First-principles data

Na2CuScF7 in Pnma, orthorhombic; r²SCAN+U; n(Cu 3d) per atom summed over filled states: 9.1; occupied Cu 3d band centre relative to the VBM: -2.90 eV; n(Sc 3d) per atom summed over filled states: 1.0; occupied Sc 3d band centre relative to the VBM: -3.37 eV; n(F 2p) per atom summed over filled states: 5.7; occupied F 2p band centre relative to the VBM: -2.77 eV
lithium trihydrogen selenite (Li(H2SeO3)(HSeO3)) in Pc, monoclinic; r²SCAN; hole effective mass at 20° from the a* axis: 2.1 m0; mh* (20° from c): 4.3 m0; hole mass along the b-axis: 4.6 m0
Y2Pd14B5 in I41/amd, tetragonal; r²SCAN; unscreened plasma energy of the conduction electrons: 2.60 eV; minimum unscreened plasma energy over polarizations: 1.83 eV; plasmonic quality factor −ε1/ε2 at 633 nm: 0.07; solar absorptivity of the opaque material: 42 %; daylight transmission at 10 nm thickness: 24 %; energy width ΔE of the hyperbolic window: 0.00 eV
CrMoSe4 in P-6m2, hexagonal; r²SCAN+rVV10; modulus of elasticity in shear: 27.7 GPa; Young's modulus E: 68.7 GPa; negative ratio of transverse to axial strain: 0.24; volumetric mass density: 6.28 g/cm3; B: 35.4 GPa; A^U: 3.8
PaOBr2 in R3m; r²SCAN+rVV10; solar absorptivity of the opaque material: 77 %; daylight transmission at 10 nm thickness: 96 %; energy width ΔE of the hyperbolic window: 0.22 eV; average interband dielectric loss factor ε″ over the 800–2500 nm band: 6.7
Ta2Nb3Fe in Cmmm, orthorhombic; r²SCAN; calculated electronic band gap Eg with SOC included: 0.00 eV
TiVPd14 in P4/mmm, tetragonal; r²SCAN; cell volume per atom: 14.8 Å³/atom
C16H30NiO6 in P-1, triclinic; r²SCAN+rVV10; n(O 2p) per atom summed over filled states: 4.7; occupied O 2p band centre relative to the VBM: -4.83 eV